Calculated properties

InGaZnO₄ quenched into the amorphous state at 3 K ps⁻¹, O atom (bonded to 3 In and 1 Ga; 3.87 Å from the defect) at an O vacancy (charge +2; the missing O was bonded to 2 In, 1 Ga and 1 Zn; nearest metals Zn at 2.0 Å, In at 2.4 Å, Ga at 2.6 Å, In at 2.8 Å and Zn at 3.2 Å) by r²SCAN (remark: such values missed their lab check; a learned potential made the glass) => ¹⁷O C_Q -2.76 MHz, η_Q 0.41
quartz (silicon(IV) oxide) (P3₂21), niobium atom occupying a silicon lattice site, charge -1, spin 1, about C2 symmetry, nucleus: Nb with 4 O at 1.97 to 2.02 Å, part of the defect and with the most spin by HSE (remark: not checked against measurements) => ⁹³Nb quadrupolar coupling constant (C_Q) -86.5 MHz, quadrupolar asymmetry parameter η_Q 0.33